Calculated properties

When the ordered Ga1.5Al0.5NP(0 1 0) surface [Cm] (film 3.5 angstroms in thickness) is calculated with DFT (LDA), the electron affinity is 3.50 eV. When the (010) surface of In2GaAl2As5 [Cm] (6.2 Å film) is calculated with DFT-PBEsol, the electron affinity is 4.87 eV. We ran DFT-PBEsol on the ordered ZnS0.75Se0.25(11-20) surface [P3m1] (film 5.7 angstroms in thickness) and found that its electron affinity is 3.51 eV. When the β-germanium nitride(0001) surface (film 4.6 angstroms in thickness) is calculated with DFT-PBE, the electron affinity is 5.45 eV. When an isolated sheet of GaS (gallium(II) sulfide) [R-3m] (thickness of 2 layers) is calculated with HSE06@PBE, the electron affinity is 3.41 eV. When the (10-10) surface of hexagonal-diamond Ge [P63/mmc] (6.9 Å film, hydrogen-capped) is calculated with DFT-PBE, the electron affinity is 3.30 eV. When a sheet of AgSO3F [C2/m] (2 layers) is calculated with PBE+D3(BJ), the electron affinity is 4.59 eV. When the (1 1 0) facet of Ta2O5 (tantalum pentoxide) [Cmmm] (film 11.1 angstroms in thickness) is calculated with optB88-vdW, the electron affinity is 4.30 eV. When Ta2O5 (phase not stated) is measured, the electron affinity is 3.3 eV.